A neutral Cu interstitial in SiO2 in C2 (36-atom cell, O-rich) was studied in PBEsol, where its formation energy equals 3.9 eV.
Within PBEsol, a neutral C vacancy (next to 1 B) in Nb6BC3 in C2 (30-atom cell, from the pure elements) is found to have a formation energy of 1.2 eV.
Within PBEsol, a neutral vacant silicon site (VSi) (site 2 of 2) in PdNiSi2 in Pmn21 (32 atoms per supercell, pure elements as reference) is found to have a formation energy of 1.2 eV.
A neutral O vacancy in K2MoO4 in Fd-3m (28-atom cell, from the pure elements) was studied in PBEsol, where its formation energy equals 5.2 eV.
A neutral vacant gold site (VAu) in L12-ordered Au3Cu (32-atom simulation cell, Au-rich chemical potentials) was studied in r2SCAN, where its formation energy equals 0.6 eV.
Within PET-OMAD-S+D3(BJ) (machine-learned potential), a neutral vacant antimony site (VSb) in tetradymite-type Sb2SeTe2 (referenced to the elemental phases, 35 atoms per supercell, biaxial ε_∥ = +2% in (0001)) is found to have a formation energy of 1.4 eV.
Within PBE+D3, a neutral native aluminum interstitial (Al_i) in InGa2AlSb4 in R3m (32 atoms per supercell, pure elements as reference) (remark: doubtful: it includes the strain energy of another functional's geometry) is found to have a formation energy of 1.5 eV.
A neutral platinum-on-selenium antisite (PtSe) (site 3 of 6) in SnPtSSe3 in Pm (24 atoms per supercell, pure elements as reference) was studied in LDA (remark: doubtful: it includes the strain energy of another functional's geometry), where its formation energy equals 1.2 eV.
Within PBEsol, a neutral vacant germanium site (VGe) (next to 4 Ge) in ordered Si0.375Ge0.625 in P-42m (Si-rich chemical potentials, 32 atoms per supercell, biaxial ε_∥ = -1% in (001)) (remark: doubtful: it includes the strain energy of another functional's geometry) is found to have a formation energy of 2.8 eV.
A neutral nickel-on-silicon antisite (NiSi) in HfCoNiSi2 in I-4m2 (25 atoms per supercell, pure elements as reference) was studied in PBEsol, where its formation energy equals 1.4 eV.
Within MS2, a neutral Zr vacancy (14-fold site) in Zr2TiPtSi4 in Pm (32-atom cell, from the pure elements) (remark: doubtful: it includes the strain energy of another functional's geometry) is found to have a formation energy of 3.5 eV.
A neutral C vacancy (next to 5 Hf and 1 Zr) in Hf3Zr2C2N3 in Cm (30-atom cell, from the pure elements) was studied in PBE, where its formation energy equals 2.0 eV.
Within LDA, a neutral vacant sodium site (VNa) in NaSnP in P63mc (24 atoms per supercell, pure elements as reference) (remark: doubtful) is found to have a formation energy of 1.6 eV.
Within PBEsol, a neutral native germanium interstitial (Ge_i) in SnSi6Ge7 in Cm (42 atoms per supercell, pure elements as reference) (remark: doubtful: it includes the strain energy of another functional's geometry) is found to have a formation energy of 2.2 eV.
A neutral Mg interstitial in MgCdZn2O4 in Pm (32-atom cell, from the pure elements) was studied in PBEsol, where its formation energy equals -1.3 eV.
A neutral Si vacancy (site 5 of 5) in SnSi5Ge6 in Pm (24-atom cell, from the pure elements) was studied in LAK (remark: doubtful: it includes the strain energy of another functional's geometry), where its formation energy equals 2.6 eV.
A neutral vacant calcium site (VCa) in Na4CaCS in P-6m2 (28 atoms per supercell, pure elements as reference) was studied in PET-MAD-S 1.6 (machine-learned potential), where its formation energy equals 1.1 eV.
Within PET-OMAD-S (machine-learned potential), a neutral vacant cadmium site (VCd) (site 3 of 4) in Cd4Zn4STe7 in P1 (32 atoms per supercell, pure elements as reference) is found to have a formation energy of 2.0 eV.
Within PET-MAD-S 1.6 (machine-learned potential), a neutral Te vacancy (next to 2 Mo and 1 W) in WMoTe4 in Pmma (24-atom cell, from the pure elements) (remark: doubtful: it includes the strain energy of another functional's geometry) is found to have a formation energy of 2.6 eV.
A neutral O interstitial in trigonal Te in P3121 (27-atom cell, from the pure elements) was studied in MACE-MPA-0+D3(BJ) (machine-learned potential) (remark: doubtful: it relaxed to a cell whose proportions differ from the given one's by over 8%), where its formation energy equals -0.5 eV.
A neutral vacant zirconium site (VZr) in Hf2ZrCN2 in P3m1 (24 atoms per supercell, pure elements as reference) was studied in BLYP (remark: doubtful: it includes the strain energy of another functional's geometry), where its formation energy equals 3.2 eV.
Within PBEsol, a neutral O interstitial in TiNbC2 in P4/mmm (32-atom cell, from the pure elements) is found to have a formation energy of 1.6 eV.
A neutral lead-on-silicon antisite (PbSi) in PbSiGe2 in Pmn21 (32 atoms per supercell, pure elements as reference) was studied in PBE, where its formation energy equals 0.5 eV.
A neutral vacant selenium site (VSe) (site 3 of 3) in arsenic(III) selenide in C2/m (30-atom simulation cell, As-rich chemical potentials) was studied in PBE+D3(BJ), where its formation energy equals 1.3 eV.
Within r2SCAN, a neutral aluminum-on-yttrium antisite (AlY) in YAP (yttrium monoaluminate) (40 atoms per supercell, pure elements as reference) is found to have a formation energy of 3.9 eV.
A neutral vacant germanium site (VGe) (next to 3 S and 3 Se) in SnGe3SSe3 in R3m (32 atoms per supercell, pure elements as reference) was studied in r2SCAN, where its formation energy equals 0.3 eV.
A neutral native carbon interstitial (C_i) in AlVC2 in P63mc (32 atoms per supercell, pure elements as reference) was studied in PBEsol, where its formation energy equals 1.3 eV.
A neutral scandium-on-yttrium antisite (ScY) (site 2 of 2) in Y2ScAlO6 in R3 (40 atoms per supercell, pure elements as reference) was studied in SevenNet-l3i5 (machine-learned potential), where its formation energy equals 0.4 eV.
Within PET-OMat-S (machine-learned potential), a neutral Cu-on-Al antisite (site 2 of 4) in CuAl7 in C2/m (32-atom cell, Cu-rich) is found to have a formation energy of -0.2 eV.
Within PBE, a neutral vacant zirconium site (VZr) in ordered Hf0.5Zr0.5N in I41/amd (32 atoms per supercell, pure elements as reference) is found to have a formation energy of 2.4 eV.
Within SevenNet-l3i5 (machine-learned potential), a neutral phosphorus-on-aluminum antisite (PAl) (3-fold site) in Ga2AlN2P in Cm (24 atoms per supercell, pure elements as reference) is found to have a formation energy of 2.7 eV.
Within r2SCAN, a neutral Li vacancy in LiPd2Sb in Fm-3m (32-atom cell, from the pure elements) (remark: doubtful: it includes the strain energy of another functional's geometry) is found to have a formation energy of 1.5 eV.